Simulation summary

| Compound | Space group | Case | Method | a_iso(¹¹B) [MHz] | A_dip(¹¹B) (A∥ = A_iso + 2A_dip) [MHz] | CQ(¹¹B) [MHz] | Site spin magnetisation (Voronoi-cell integration) [electrons] |
|---|---|---|---|---|---|---|---|
| BN (boron nitride) | F4̄3m | carbon incorporated on the boron sublattice paired with a nitrogen vacancy defect, charge +1, spin 1/2, about C3v symmetry, nucleus: B with 4 N at 1.55 to 1.58 Å, 2.46 Å from the atom with the most spin, mean of 3 alike | DD-PBE0 on HSE06 geometries | 17.2 | 2.34 | 0.42 | 0.019 |